Computed values

Calculations on perovskite-phase SrTiO3 with Zr occupying 6 of the Ti sites in 8 formula units (one stress-free quasi-random supercell, space group: P21, pseudocubic axes: a ≤ b ≤ c, single domain, temperature: 0 K, strain: fixed) with PBEsol (remark: the same calculation in r2SCAN+rVV10 missed its lab check; the cell is polar, so this may be a frozen ferroelectric's response; omits the quantum motion that keeps real SrTiO3 non-polar) yield a lowest principal value of the static dielectric constant κ of 38.4, a middle eigenvalue of the static dielectric tensor of 49.6 and a largest principal static dielectric constant of 66.6. With r²SCAN+rVV10 with PBEsol's Born charges and ε∞, we obtain for rutile TiO2 with 1 Sc_Ti and 1 H_i per 16-f.u. cell (most stable of the configurations considered, sp. gr. P1, a ≤ b (ideal rutile axes), single domain at 0 K, cell fixed at its stress-free shape and volume) (remark: this method missed its lab check; the rutile cell can't hold a distortion that may lower it; functionals disagree on how polar it is; the cell is polar, so this may be a frozen ferroelectric's response; undoped rutile TiO2 comes out much too soft) a lowest principal value of the static dielectric constant κ of 141, a middle eigenvalue of the static dielectric tensor of 164 and a largest principal static dielectric constant of 320. With r²SCAN+rVV10 with PBEsol's Born charges and ε∞, we obtain for the perovskite polymorph of LaScO3 ((110) film, biaxial ε∥ = +2%, SG Pnma, pc axes a ≤ b, monodomain, 0 K, const. strain) (remark: not checked against measurements) a lowest principal value of the static dielectric constant κ of 29.1, a middle eigenvalue of the static dielectric tensor of 31.1 and a largest principal static dielectric constant of 34.1. Calculations on perovskite-phase BaTiO3 with Zr occupying 3 of the Ti sites in 8 formula units (one quasi-random cell, stress-free, space group Cm, pseudocubic axes a ≤ b ≤ c, single domain at 0 K and fixed strain) with LDA (remark: the same calculation in r2SCAN+rVV10 missed its lab check; the cell is polar, so this may be a frozen ferroelectric's response) yield a lowest principal value of the static dielectric constant κ of 45.6, a middle eigenvalue of the static dielectric tensor of 57.1 and a largest principal static dielectric constant of 63.4. Calculations on rutile-structured TiO2 with 2 aluminum substituted for titanium and 1 missing oxygen atom per 16 formula units (lowest arrangement found, (110) film strained 50% of the way to the lattice of MoO2, space group Cm, the ideal rutile cell's axes a ≤ b, single domain at 0 K and fixed strain) with r²SCAN+rVV10 with PBEsol's Born charges and ε∞ (remark: this method missed its lab check; the rutile cell can't hold a distortion that may lower it; for one orientation of the dopants; the cell is polar, so this may be a frozen ferroelectric's response; undoped rutile TiO2 comes out much too soft) yield a lowest principal value of the static dielectric constant κ of 60.3, a middle eigenvalue of the static dielectric tensor of 145 and a largest principal static dielectric constant of 178. Calculations on an anatase TiO2 supercell of 8 formula units with 2 Ti replaced by Bi and 1 O vacancy (stress-free P-1 cell, most stable atomic arrangement found, axes from the ideal anatase lattice (a ≤ b), evaluated for a single domain at 0 K with strain clamped) with r²SCAN+rVV10 with PBEsol's Born charges and ε∞ (remark: this method missed its lab check; the anatase cell is probably only metastable) yield a lowest principal value of the static dielectric constant κ of 19.9, a middle eigenvalue of the static dielectric tensor of 24.2 and a largest principal static dielectric constant of 41.7. With LDA, we obtain for TiO2 in the anatase structure with Ti-site substitution of 4 Si per 8 f.u. (single stress-free SQS cell, P2221, axes as in undistorted anatase, a ≤ b, mechanically clamped monodomain at 0 K) (remark: the same calculation in r2SCAN+rVV10 missed its lab check; a very soft mode makes the permittivity uncertain along one axis) a lowest principal value of the static dielectric constant κ of 14.2, a middle eigenvalue of the static dielectric tensor of 18.7 and a largest principal static dielectric constant of 22.7. Calculations on a perovskite-type SrTiO3/BaTiO3 superlattice with (110) interfaces (2 and 2 cation planes in turn, stress-free, space group Pc, pseudocubic axes a ≤ b, single domain at 0 K and fixed strain) with LDA (remark: the same calculation in r2SCAN+rVV10 missed its lab check; the cell is polar, so this may be a frozen ferroelectric's response; omits the quantum motion that keeps real SrTiO3 non-polar) yield a lowest principal value of the static dielectric constant κ of 123, a middle eigenvalue of the static dielectric tensor of 203 and a largest principal static dielectric constant of 443. Calculations on rock-salt MgO with 1 Be for Mg in 16 formula units ((111) film at -2% biaxial strain, space group Cm, pseudocubic axes a ≤ b ≤ c, single domain at 0 K and fixed strain) with LDA (remark: the same calculation in r2SCAN+rVV10 missed its lab check; r2SCAN+rVV10 misses the rise in permittivity seen in real (Be,Mg)O films) yield a lowest principal value of the static dielectric constant κ of 9.11, a middle eigenvalue of the static dielectric tensor of 9.23 and a largest principal static dielectric constant of 10.3. With LDA, we obtain for a perovskite-type SrTiO3/CaZrO3 superlattice with (111) interfaces (2 and 2 cation planes in turn, stress-free, space group R3, pseudocubic axes a ≤ b ≤ c, single domain at 0 K and fixed strain) (remark: the same calculation in r2SCAN+rVV10 missed its lab check; the cell is polar, so this may be a frozen ferroelectric's response; omits the quantum motion that keeps real SrTiO3 non-polar) a lowest principal value of the static dielectric constant κ of 34.3, a middle eigenvalue of the static dielectric tensor of 35.2 and a largest principal static dielectric constant of 35.4. With PBEsol, we obtain for TiO2 in the rutile structure with Ge occupying 7 of the Ti sites in 8 formula units (one quasi-random cell, stress-free, space group Immm, the ideal rutile cell's axes a ≤ b, single domain at 0 K and fixed strain) (remark: the same calculation in r2SCAN+rVV10 missed its lab check; undoped rutile TiO2 comes out much too soft) a lowest principal value of the static dielectric constant κ of 14.6, a middle eigenvalue of the static dielectric tensor of 19.6 and a largest principal static dielectric constant of 25.0. With r²SCAN+rVV10 with PBEsol's Born charges and ε∞, we obtain for the perovskite polymorph of SrTiO3 ((111) layer, -1% equibiaxial strain, C2/c monodomain, pc axes a ≤ b ≤ c, constant-strain conditions at 0 K) (remark: this method missed its lab check; a very soft mode makes the permittivity uncertain normal to the film; functionals disagree over twofold along one direction; functionals disagree on whether it's polar; the soft mode is very sensitive to the pseudopotentials; its symmetry isn't settled; omits the quantum motion that keeps real SrTiO3 non-polar) a lowest principal value of the static dielectric constant κ of 447, a middle eigenvalue of the static dielectric tensor of 560 and a largest principal static dielectric constant of 1330. With r²SCAN+rVV10 with PBEsol's Born charges and ε∞, we obtain for rutile-structured TiO2 with 1 magnesium substituted for titanium and 1 missing oxygen atom per 8 formula units (most stable configuration found, (001)-oriented film, +2% in-plane biaxial strain, Cm symmetry, axes of the ideal rutile cell, a ≤ b, monodomain, fixed strain, 0 K) (remark: this method missed its lab check; functionals disagree on whether it's polar; the cell is polar, so this may be a frozen ferroelectric's response; undoped rutile TiO2 comes out much too soft) a lowest principal value of the static dielectric constant κ of 59.6, a middle eigenvalue of the static dielectric tensor of 113 and a largest principal static dielectric constant of 116. With r²SCAN+rVV10 with PBEsol's Born charges and ε∞, we obtain for a perovskite SrHfO3 supercell of 8 formula units with 1 Hf replaced by Al and another 1 by Ta (lowest arrangement found, stress-free, space group P-1, pseudocubic axes a ≤ b ≤ c, single domain at 0 K and fixed strain) (remark: this method missed its lab check) a lowest principal value of the static dielectric constant κ of 26.2, a middle eigenvalue of the static dielectric tensor of 28.2 and a largest principal static dielectric constant of 45.1. Calculations on rutile-structured TiO2 with 2 lanthanum substituted for titanium and 1 missing oxygen atom per 8 formula units ((110) film commensurately strained to a SnO2 substrate, minimum-energy configuration among those examined, P1, ideal rutile axes ordered a ≤ b, single domain, 0 K, all strains held constant) with r²SCAN+rVV10 with PBEsol's Born charges and ε∞ (remark: this method missed its lab check; the rutile cell is probably only metastable; the rutile cell is partly reconstructed; functionals disagree on how polar it is; for one orientation of the dopants; undoped rutile TiO2 comes out much too soft) yield a lowest principal value of the static dielectric constant κ of 15.7, a middle eigenvalue of the static dielectric tensor of 22.4 and a largest principal static dielectric constant of 37.4. Calculations on the perovskite polymorph of SrSnO3 ((110) film, biaxial ε∥ = +2%, SG Pnma, pc axes a ≤ b, monodomain, 0 K, const. strain) with r²SCAN+rVV10 with PBEsol's Born charges and ε∞ (remark: not checked against measurements) yield a lowest principal value of the static dielectric constant κ of 15.5, a middle eigenvalue of the static dielectric tensor of 17.2 and a largest principal static dielectric constant of 18.6. Calculations on (Bi + F)-doped rutile TiO2 (8-f.u. cell, 1 Ti replaced with Bi, 1 O replaced with F) (stress-free monoclinic cell (Cm), most stable ordering examined, axes of the rutile prototype with a ≤ b, constant-strain values for one domain at 0 K) with PBEsol (remark: the same calculation in r2SCAN+rVV10 missed its lab check; undoped rutile TiO2 comes out much too soft) yield a lowest principal value of the static dielectric constant κ of 23.8, a middle eigenvalue of the static dielectric tensor of 60.0 and a largest principal static dielectric constant of 60.3. Calculations on MgO:Ca (rock salt, 8 Ca_Mg in 16 f.u.) (one stress-free quasi-random supercell, space group: P1, pseudocubic axes: a ≤ b ≤ c, single domain, temperature: 0 K, strain: fixed) with r²SCAN+rVV10 with PBEsol's Born charges and ε∞ (remark: this method missed its lab check; a very soft mode makes the permittivity uncertain along one axis; r2SCAN+rVV10 misses the rise in permittivity seen in real (Be,Mg)O films) yield a lowest principal value of the static dielectric constant κ of 20.9, a middle eigenvalue of the static dielectric tensor of 23.4 and a largest principal static dielectric constant of 37.3. With PBEsol, we obtain for Ruddlesden-Popper Ca4Hf3O10 (stress-free, space group P21/c, the ideal Ruddlesden-Popper cell's axes a ≤ b, single domain at 0 K and fixed strain) (remark: the Ruddlesden-Popper cell can't hold tilts that may lower it) a lowest principal value of the static dielectric constant κ of 20.7, a middle eigenvalue of the static dielectric tensor of 23.7 and a largest principal static dielectric constant of 24.6. Calculations on Nb/N co-doped CaTiO3 perovskite (1 Nb replacing Ti and 1 N replacing O per 8 f.u.) (most stable configuration found, fully relaxed, P1 symmetry, pseudocubic a ≤ b ≤ c, clamped single-domain values at 0 K) with LDA (remark: the same calculation in r2SCAN+rVV10 missed its lab check; functionals disagree on how polar it is; the cell is polar, so this may be a frozen ferroelectric's response; r2SCAN+rVV10 overestimates undoped CaTiO3's permittivity) yield a lowest principal value of the static dielectric constant κ of 137, a middle eigenvalue of the static dielectric tensor of 200 and a largest principal static dielectric constant of 236. With r²SCAN+rVV10 with PBEsol's Born charges and ε∞, we obtain for MgO:Be (rock salt, 4 Be_Mg in 16 f.u.) (one quasi-random cell, (001) film at -1% biaxial strain, space group P1, pseudocubic axes a ≤ b, single domain at 0 K and fixed strain) (remark: this method missed its lab check; r2SCAN+rVV10 misses the rise in permittivity seen in real (Be,Mg)O films) a lowest principal value of the static dielectric constant κ of 8.21, a middle eigenvalue of the static dielectric tensor of 9.07 and a largest principal static dielectric constant of 11.6. With PBEsol, we obtain for the perovskite polymorph of SrTiO3 ((001) film clamped to the lattice of SrRuO3, space group Cc, pseudocubic axes a ≤ b, single domain at 0 K and fixed strain) (remark: the same calculation in r2SCAN+rVV10 missed its lab check; functionals disagree over twofold along one direction; functionals disagree on how polar it is; the cell is polar, so this may be a frozen ferroelectric's response; its symmetry isn't settled; omits the quantum motion that keeps real SrTiO3 non-polar) a lowest principal value of the static dielectric constant κ of 141, a middle eigenvalue of the static dielectric tensor of 269 and a largest principal static dielectric constant of 451. Calculations on the perovskite polymorph of NaTaO3 (fully relaxed Pnma, axes apc ≤ bpc ≤ cpc, single-domain response at 0 K and constant strain) with PBEsol (remark: the same calculation in r2SCAN+rVV10 missed its lab check; the soft mode is very sensitive to the pseudopotentials) yield a lowest principal value of the static dielectric constant κ of 145, a middle eigenvalue of the static dielectric tensor of 165 and a largest principal static dielectric constant of 200. With r²SCAN+rVV10 with PBEsol's Born charges and ε∞, we obtain for the perovskite polymorph of KNbO3 ((001) film at +3% biaxial strain, space group Amm2, pseudocubic axes a ≤ b, single domain at 0 K and fixed strain) (remark: this method missed its lab check; the cell is polar, so this may be a frozen ferroelectric's response) a lowest principal value of the static dielectric constant κ of 12.8, a middle eigenvalue of the static dielectric tensor of 19.5 and a largest principal static dielectric constant of 58.9.